Formula & Theory & Depth of the first electron [eV] & Optical depth of the first electron [eV] & Correlation energy U [eV] & Binding energy [eV] \\
\hline
vacancy on a four-coordinated site in HfO2 for Δμ(O) = −3 eV & VASP (PBEsol, Makov-Payne) & 1.83 & 2.94 & 0.350 & 0.000 \\